Simulation summary

1. reduced-density amorphous InGaZnO4 (ρ = 5.24 g cm⁻³), O atom (bonded to 1 In, 1 Ga and 1 Zn at 1.83 to 2.13 Å), melt-quench model no. 3, without defects: r²SCAN (remark: such values missed their lab check; a learned potential made the glass) quadrupole coupling C_Q of ¹⁷O 4.70 MHz, field-gradient asymmetry η 0.28